First-principles data

Within DFT (r2SCAN), Li4Ga3Si3O12Br [P-43n] is found to have a nearest-neighbour bond length d(Si–O) of 1.63 Å, a nearest-neighbour bond length d(Ga–O) of 1.83 Å, a nearest-neighbour bond length d(Li–O) of 1.99 Å and a nearest-neighbour bond length d(Li–Br) of 2.64 Å. ilmenite-type MgSnO3 [R-3] was studied in DFT (r2SCAN) (remark: without LO-TO splitting), where its highest Γ-point phonon frequency equals 640 cm-1. Within DFT (r2SCAN), ZnBeGe2N4 [I-4] is found to have a dν/dP of the highest-wavenumber mode of 4.4 cm-1/GPa, a Grüneisen parameter of the highest-frequency mode of 1.13, a γ_min for phonon modes with ω ≥ 50 cm-1 of 0.45 and a B of 197 GPa. Bi2O2(SeO4) [Ccce] was studied in DFT (r2SCAN), where its phonon cutoff frequency equals 924 cm-1, its highest Γ-point LO phonon wavenumber equals 924 cm-1, its phonon band centre equals 323 cm-1, its first-moment Debye temperature equals 620 K, its largest phonon band gap equals 279 cm-1 and its zero-point energy correction equals 60.1 meV/atom. RbV(HPO3)2 [Cmc21] (at 300 K) was studied in r²SCAN+U, where its κ_L,a equals 2.8 W/(m·K), its κ_ph ∥ b equals 2.9 W/(m·K) and its lattice thermal conductivity along [001] equals 1.1 W/(m·K). Zn2HfO4 [C2/m] (at 600 K) was studied in DFT (r2SCAN), where its κ_lat equals 5.7 W/(m·K), its isotopically pure lattice thermal conductivity equals 5.8 W/(m·K), its κ_ph with boundary scattering for 100 nm grains equals 4.1 W/(m·K), its thermal diffusivity α (lattice only) equals 1.9 mm²/s, its heat capacity at constant volume (C_v) equals 3.05 MJ/(m³ K) and its heat-capacity-weighted anharmonic phonon linewidth as a percentage of frequency equals 5.1. Ba2AlZrS5 [Cmc21] was studied in r²SCAN+rVV10 (remark: has imaginary modes; without LO-TO splitting), where its highest Γ-point phonon frequency equals 504 cm-1. Within DFT (r2SCAN), AlSiP [R3m] is found to have a phonon cutoff frequency of 504 cm-1, a highest Γ-point LO phonon wavenumber of 504 cm-1, a phonon band centre of 315 cm-1, a first-moment Debye temperature of 605 K, a largest phonon band gap of 0 cm-1 and a zero-point energy correction of 58.7 meV/atom. Within r²SCAN + spin-orbit coupling, mobile holes (h⁺) in ZrAl3-type Pd3In (remark: The undoped crystal's own electrons and holes change the coefficient by 10 μV/K or more up to 10²¹ per cm³ at 300 K, up to 10²¹ at 600 K and up to 10²¹ at 900 K, and the second set's often at heavier doping and lower temperature too. Those values, of which some even have their sign reversed, hang on the overlap, and on giving electrons and holes the same relaxation time) is found to have a peak relaxation-time-normalized power factor at 300 K of 0.47 ×10¹⁰ W/(m K² s) and a peak relaxation-time-normalized power factor at 600 K of 0.0018 ×10¹⁰ W/(m K² s). IrSbS [Pca21] was studied in HSE06 + spin-orbit coupling, where its S (undoped, 900 K) equals -138 μV K⁻¹. Sn3PS4F3 [R3] was studied in DFT (r2SCAN), where its Sn-projected ⟨ω_ph⟩ equals 105 cm-1, its P-projected ⟨ω_ph⟩ equals 401 cm-1, its S-projected ⟨ω_ph⟩ equals 231 cm-1 and its F-projected ⟨ω_ph⟩ equals 222 cm-1. Within DFT (r2SCAN), InAlTeO6 [P-31c] is found to have a root mean square atomic displacement (In, ∥ c, 298 K) of 0.058 Å, an rms displacement of In perpendicular to c at 298 K of 0.062 Å, a root mean square atomic displacement (Al, ∥ c, 298 K) of 0.070 Å, an rms displacement of Al perpendicular to c at 298 K of 0.057 Å, a root mean square atomic displacement (Te, ∥ c, 298 K) of 0.055 Å and an rms displacement of Te perpendicular to c at 298 K of 0.048 Å.